Simulation summary

compound, symmetry, system, functional, remark, calculated energy band gap [eV]
InSb3Se2Te4, No. 160, keeping the BiSb3Se2Te4 lattice, rVV10, doubtful: the gap is so narrow that the bands may be crossed or inverted, 0.10
AuCs2I, No. 123, -, r²SCAN, -, 2.59
As2Ga5N3, No. 160, under biaxial strain of +1% in the (10-10) plane, HSE, -, 0.00
VRuCoSi3, R3m, at 12 GPa, WC, -, 0.00
Nb2TaW3, No. 123, -, vdW-DF3-opt2, -, 0.00
BaCaCs2Se4Zn, No. 8, under biaxial strain of +3% in the (010) plane, DD-r2SCANH, -, 3.42
AlGa3In2P6, No. 1, -, SCAN+rVV10, -, 1.82
BrH2I3Tl2, No. 42, under biaxial strain of -1% in the (001) plane, r²SCAN, -, 2.27